DFT results

scandium sulfide Sc$_{2}$S (P4/nmm, No. 129), -0.75% biaxial strain parallel to (100)
functional: HSE06
volume per atom: 20.2 Å^3/atom

Li$_{4}$SnSiS$_{6}$ (Cm, No. 8)
functional: r2SCAN+SOC
volume per atom: 21.0 Å^3/atom

ordered Mg$_{0.25}$Cd$_{0.75}$Te (I$\bar{4}$2m, No. 121)
functional: r2SCAN
volume per atom: 34.9 Å^3/atom

intermetallic InTiZnGa (Pmmm, No. 47)
functional: mBEEF
volume per atom: 16.7 Å^3/atom

TiMoVCrC$_{2}$ (P4mm, No. 99)
functional: optB88-vdW
volume per atom: 11.2 Å^3/atom

intermetallic Rh$_{3}$Ga (Pm$\bar{3}$m, No. 221)
functional: HSEsol+SOC
volume per atom: 13.3 Å^3/atom

scandium hafnium oxide Sc$_{2}$Hf$_{2}$O$_{7}$ (C2/m, No. 12)
functional: r2SCAN
volume per atom: 14.5 Å^3/atom

Cd2GeSiAs4 (I-4), at 1.5 GPa
functional: HSE06
volume per atom: 24.1 Å^3/atom

MnNi7 (Fm-3m)
functional: r2SCAN+rVV10
volume per atom: 10.7 Å^3/atom

Sc2InAlN4 (R-3m), +0.75% biaxial strain in the (0001) plane
functional: PBEsol
volume per atom: 11.0 Å^3/atom

intermetallic Ti$_{3}$Pd$_{5}$ (P4/mmm, No. 123), -1.6% biaxial strain parallel to (110)
functional: PBEsol
volume per atom: 14.7 Å^3/atom

intermetallic CsLi$_{2}$Bi (Pmmn, No. 59)
functional: SCAN
volume per atom: 33.6 Å^3/atom